Computed values

Compound	Symmetry	Case	Theory	Remark	Result
Hf3Ti2S10	C2/m	-	PET-MAD-S 1.6+D3(BJ) (machine-learned potential)	-	compression modulus 39 GPa
V₂Au	C2/m	(001) face, film thickness 5.9 Å	GAM	doubtful: it includes the strain energy of another functional's geometry	specific surface energy 1.42 J/m^2
AlOCl	Pca21	sheet, 1 layer	DFT-LDA	-	ionization energy 8.11 eV
MgBrAt	C2/m	freestanding sheet, 1L	HSE06+D3	-	ionization energy 6.36 eV
V₁₁Pt	Immm	(001) face, film thickness 18.7 Å	DFT (PBEsol)	-	E_vac − E_F 4.82 eV
BaCaZn	P4/mmm	Sr_Ba defect, 25% Sr substitution	r²SCAN+D3(BJ)	-	D(E) averaged from about 0.4 eV below to about 0.4 eV above E_F 0.826 states/eV per atom
Sc₆In₂N	Fm3̄m	(111) face, film thickness 10.3 Å	DFT (r2SCAN)	-	specific surface energy 1.29 J/m^2
KYO2	P63/mmc	neutral K vacancy, 32-atom cell	AM05	-	net μ_spin per cell 1.003 μ_B; largest single-site spin moment (m_max) 0.067 μ_B
zincblende magnesium selenide	-	Cr_Mg defect, 12.5% Cr substitution	DFT (PBEsol)	-	net μ_spin per cell 4 μ_B; largest single-site spin moment (m_max) 3.528 μ_B
Hf₅Ru₄Co	P4/mmm	(101) face, film thickness 12.5 Å	hybrid DFT (HSE06)	-	computed bandgap energy 0.00 eV
Nb₃CN₂	R32	V_Nb (q = 0) defect (site 1 of 2), 48-atom supercell	DFT (r2SCAN)	-	mean outward relaxation of the nearest neighbours around the defect 0.070 Å; maximum host-atom displacement 0.109 Å
CsBC₂F₈	P2₁/m	(010) face, film thickness 11.3 Å	hybrid DFT (HSE06)	-	computed minimum vertical band gap 7.690 eV
InTeH	P1	-	HSE06+D3(BJ)	-	computed maximum gap around the Fermi energy 2.057 eV; computed electronic gap between occupied and empty levels 2.057 eV
Sr3MgP	Pm-3m	Se substituting for P, 1 in 8	PET-OMat-S (machine-learned potential)	-	substitution energy -1.12 eV
Ti₂Rh	Cmcm	(001) face, film thickness 10.9 Å	r²SCAN+D3(BJ)-ATM	-	E_vac − E_F 4.38 eV
TaSn₃S₄Se₄	Pm	freestanding sheet, 3L	DFT (r2SCAN)	-	E_vac − E_F 5.54 eV
TaW₄MoN₆	P3m1	V_W (q = 0) defect (site 3 of 4), 48-atom supercell	DFT (r2SCAN)	-	mean outward relaxation of the nearest neighbours around the defect -0.030 Å; maximum host-atom displacement 0.193 Å
diamond cubic Si	Fd-3m	(311) surface, 6.6 Å film, hydrogen-capped	N12	-	ionization energy 5.01 eV
ScBi₂Se₃SCl	Cm	-	DFT (PBEsol)	-	electron effective mass 0.21 mₑ
Ta₂WCu	P4/mmm	(110) face, film thickness 4.6 Å	DFT (PBEsol)	-	E_vac − E_F 4.67 eV
Mn3AuN	Pm-3m	C substituting for N, 1 in 8	DFT (PBEsol)	not the ground state	D(E) averaged from about 0.4 eV below to about 0.4 eV above E_F 0.734 states/eV per atom; spin polarization P close to the Fermi level -8.26 %; net μ_spin per cell 75.77 μ_B; largest single-site spin moment (m_max) 2.915 μ_B
Pt₃Sn	P6₃/mmc	(0001) face, film thickness 9.2 Å	hybrid DFT (HSE06)	-	E_vac − E_F 5.27 eV
perovskite lanthanum titanium trioxide	Pnma	Bi_Ti defect, site fraction 1/8	PBEsol+DMFT	-	maximum PM-phase persistent d-shell moment 0.697 μ_B; maximum equal-time d-shell moment 1.369 μ_B
Zr₃GaO	Cmcm	Ga_Zr (q = 0) defect (15-fold site), supercell size: 30 atoms, reference: pure elements	DFT (r2SCAN)	-	defect formation enthalpy ΔH_f 1.31 eV